{"formula": "Au1 In1 Ti1", "sg": "F-43m, #216", "xc": "DFT (r2SCAN)", "remark": "signs depend on the cell's orientation", "piezoelectric charge coefficient d14 [pC/N]": -2.0}
{"formula": "Cd1 Li2 O4 Si1", "sg": "Pmn2_1, #31", "xc": "DFT (r2SCAN)", "remark": "signs depend on the cell's orientation", "piezoelectric charge coefficient d15 [pC/N]": -6.9, "piezoelectric charge coefficient d24 [pC/N]": -13.4, "piezoelectric charge coefficient d31 [pC/N]": -5.3, "piezoelectric charge coefficient d32 [pC/N]": -3.3, "piezoelectric charge coefficient d33 [pC/N]": 9.4}
{"formula": "In1 Pt2 Sb1 Ti2", "sg": "I-42d, #122", "xc": "DFT (r2SCAN)", "remark": "signs depend on the cell's orientation", "piezoelectric charge coefficient d14 [pC/N]": 7.7, "piezoelectric charge coefficient d36 [pC/N]": 7.8}
{"formula": "In2 S5", "sg": "Cc, #9", "xc": "r2SCAN+rVV10 and r2SCAN", "remark": "signs depend on the cell's orientation", "piezoelectric charge coefficient d31 [pC/N]": 41.3, "piezoelectric charge coefficient d32 [pC/N]": 74.5, "piezoelectric charge coefficient d33 [pC/N]": -136, "piezoelectric charge coefficient d35 [pC/N]": -69.0}
{"formula": "Ba2 Ga2 O7 Si1", "sg": "P2_1, #4", "xc": "DFT (r2SCAN)", "remark": "signs depend on the cell's orientation", "piezoelectric charge coefficient d14 [pC/N]": -0.2, "piezoelectric charge coefficient d16 [pC/N]": 0.6, "piezoelectric charge coefficient d21 [pC/N]": 0.0, "piezoelectric charge coefficient d22 [pC/N]": 0.2, "piezoelectric charge coefficient d23 [pC/N]": 0.0, "piezoelectric charge coefficient d25 [pC/N]": 3.7}
{"formula": "LiAlSi2O6·H2O", "sg": "P1, #1", "xc": "DFT (r2SCAN)", "remark": "signs depend on the cell's orientation", "piezoelectric charge coefficient d31 [pC/N]": -0.4, "piezoelectric charge coefficient d32 [pC/N]": 1.3, "piezoelectric charge coefficient d33 [pC/N]": -0.7, "piezoelectric charge coefficient d34 [pC/N]": -0.2, "piezoelectric charge coefficient d35 [pC/N]": -0.7, "piezoelectric charge coefficient d36 [pC/N]": 3.9}
{"formula": "Ag2 As1 Cu1 O4", "sg": "P1, #1", "xc": "DFT (r2SCAN)", "remark": "signs depend on the cell's orientation", "piezoelectric charge coefficient d11 [pC/N]": 2.5, "piezoelectric charge coefficient d12 [pC/N]": -2.9, "piezoelectric charge coefficient d13 [pC/N]": -1.9, "piezoelectric charge coefficient d14 [pC/N]": 16.9, "piezoelectric charge coefficient d15 [pC/N]": -5.9, "piezoelectric charge coefficient d16 [pC/N]": -5.6}
{"formula": "Al1 In1 Se1 Te3 Zn1", "sg": "P1, #1", "xc": "r2SCAN+rVV10 and r2SCAN", "remark": "signs depend on the cell's orientation", "piezoelectric charge coefficient d31 [pC/N]": -0.3, "piezoelectric charge coefficient d32 [pC/N]": -0.3, "piezoelectric charge coefficient d33 [pC/N]": 0.5, "piezoelectric charge coefficient d34 [pC/N]": -0.4, "piezoelectric charge coefficient d35 [pC/N]": 0.2, "piezoelectric charge coefficient d36 [pC/N]": -3.5}
{"formula": "Hf2(PO4)2(SO4)", "sg": "Cc", "xc": "DFT (r2SCAN)", "remark": "signs depend on the cell's orientation", "piezoelectric charge coefficient d31 [pC/N]": 0.0, "piezoelectric charge coefficient d32 [pC/N]": 0.0, "piezoelectric charge coefficient d33 [pC/N]": -0.1, "piezoelectric charge coefficient d35 [pC/N]": 1.5}
{"formula": "Cr1 Ga1 O6 Sb1", "sg": "P4_2nm, #102", "xc": "r2SCAN+U and HSE06", "remark": "signs depend on the cell's orientation", "piezoelectric charge coefficient d15 [pC/N]": 2.9, "piezoelectric charge coefficient d31 [pC/N]": 0.2, "piezoelectric charge coefficient d33 [pC/N]": -0.2}
{"formula": "Fe1 In2 Se3 Te1", "sg": "P1, #1", "xc": "r2SCAN+rVV10 and PBEsol+U", "remark": "signs depend on the cell's orientation", "piezoelectric charge coefficient d31 [pC/N]": -1.7, "piezoelectric charge coefficient d32 [pC/N]": 0.8, "piezoelectric charge coefficient d33 [pC/N]": 0.5, "piezoelectric charge coefficient d34 [pC/N]": -0.7, "piezoelectric charge coefficient d35 [pC/N]": -1.5, "piezoelectric charge coefficient d36 [pC/N]": 7.4}
{"formula": "As1 S3 Tl3", "sg": "R3m, #160", "xc": "r2SCAN+rVV10 and r2SCAN", "remark": "signs depend on the cell's orientation", "piezoelectric charge coefficient d15 [pC/N]": 36.1, "piezoelectric charge coefficient d22 [pC/N]": -5.8, "piezoelectric charge coefficient d31 [pC/N]": -5.1, "piezoelectric charge coefficient d33 [pC/N]": 24.4}
{"formula": "GeF2", "sg": "P212121", "xc": "r2SCAN+rVV10 and r2SCAN", "remark": "signs depend on the cell's orientation", "piezoelectric charge coefficient d14 [pC/N]": 18.3, "piezoelectric charge coefficient d25 [pC/N]": 21.1, "piezoelectric charge coefficient d36 [pC/N]": 32.6}
{"formula": "Ag1 S1 Se1 Y1", "sg": "P2_1, #4", "xc": "DFT (r2SCAN)", "remark": "signs depend on the cell's orientation", "piezoelectric charge coefficient d34 [pC/N]": 3.1, "piezoelectric charge coefficient d36 [pC/N]": -2.4}
{"formula": "Mn3 O8 Te1", "sg": "P1, #1", "xc": "r2SCAN+U and HSE06", "remark": "signs depend on the cell's orientation", "piezoelectric charge coefficient d21 [pC/N]": -0.5, "piezoelectric charge coefficient d22 [pC/N]": -0.1, "piezoelectric charge coefficient d23 [pC/N]": 0.2, "piezoelectric charge coefficient d24 [pC/N]": -4.3, "piezoelectric charge coefficient d25 [pC/N]": -5.2, "piezoelectric charge coefficient d26 [pC/N]": 0.8}
{"formula": "Cr8 Fe3 Mg1 O16", "sg": "P-4m2, #115", "xc": "r2SCAN+U and HSE06", "remark": "signs depend on the cell's orientation", "piezoelectric charge coefficient d15 [pC/N]": -1.4, "piezoelectric charge coefficient d31 [pC/N]": 0.1}